According to HSE06, substitutional Se on the Ge site in zinc-blende Ge0.5Si0.5 (ordered structure, +2 charge state) (remark: from a small supercell, whose images affect the defect strongly) has a d_Se–Si (4 nearest Si) of 2.52 Å and a stretching force constant between selenium and each of its 4 nearest silicon atoms of 2.6 eV/Å². At the PBEsol level, Se at a substitutional site in diamond cubic silicon (space group Fd-3m) (charge state +2) (remark: from a small supercell, whose images affect the defect strongly) shows a d_Se–Si (4 nearest Si) of 2.50 Å and a stretching force constant between selenium and each of its 4 nearest silicon atoms of 2.9 eV/Å².